DFT results

formula  space group  theory  calculated band gap [eV]
AgGa5Te8  #111  DFT-HSE06  1.0